Simulation summary

Task: estimate the r2SCAN+rVV10 result for Hg₂PoTe (Cmmm).
Answer: formation enthalpy -0.03 eV per atom

Task: estimate the r2SCAN+U result for SrCoO2F (P-1) (no spin).
Answer: calculated direct band gap 2.27 eV

Q: What does PBEsol+DMFT at 600 K with a fixed double counting, paramagnetic give for Pt₂NiCo (P4/mmm) (double counting: fixed, kelvin: 600)?
A: The band gap of the paramagnetic state from DMFT is 0.0 eV, the correlation-induced mass enhancement calculated with DMFT is 2.40, the DMFT Sommerfeld coefficient Cel/T per formula unit is 52.2 mJ/(mol K²), the largest long-time local moment (z component, paramagnetic DMFT) is 1.30 μB and the maximum root-mean-square z component of the instantaneous local moment in DMFT is 1.81 μB.

Q: What does r2SCAN+rVV10 give for Sn₂TiO₄ (C2/m)?
A: The formation enthalpy is -2.18 eV per atom.